At the DD-r²SCANH level, monoclinic C24Cl16N2 in #14 shows a calculated band gap of 3.1 eV.

At the rSCAN level, cubic Li2PtF6 in #225 shows a calculated band gap of 3.1 eV.

According to HSE06+D3(BJ), MgY2Te4 in R-3m has a calculated band gap of 1.8 eV.

According to DFT-HSE06, CaNiN in P42/mmc has a calculated band gap of 0.0 eV.

According to MGGAC, orthorhombic ordered Ta3Te1.5S0.5 in #38 (under 6 GPa pressure) has a calculated band gap of 0.0 eV.

According to rVV10, monoclinic HfSnS2Se2 in #12 has a calculated band gap of 0.0 eV.

At the DFT-r2SCAN level, trigonal Co2Ga2Ge in #164 shows a calculated band gap of 0.0 eV.

At the DFT-PBEsol level, Ti4Mn2Rh4Au2Al3Ga in Fmm2 shows a calculated band gap of 0.0 eV.

At the DFT-HSE06 level, monoclinic Ga3BN3P in #8 (remark: doubtful) shows a calculated band gap of 0.5 eV.

At the PBEsol+SOC level, monoclinic Pt2NiCo3 in #12 shows a calculated band gap of 0.0 eV.

According to evGW@r²SCAN, B3 MgS has a calculated band gap of 6.1 eV.

According to HSE12s, cubic ordered Mg2Si0.5Ge0.5O4 in #216 has a calculated band gap of 6.4 eV.